Calculations on a defect pair of a substitutional Ta impurity at the Hf site and a substitutional Ba impurity at the Hf site in monoclinic hafnia (charge 0, spin 1/2, about C1 symmetry, nucleus: Ba with 8 O at 2.41 to 3.28 Å, part of the defect, 4.42 Å from the atom with the most spin) with DD-PBE0 on HSE06 geometries (remark: this charge is never the stable one) yield a ¹³⁷Ba nuclear quadrupole coupling constant of -117 MHz and a spin-up minus spin-down electron count in the atom's Voronoi cell of 0.023 electrons.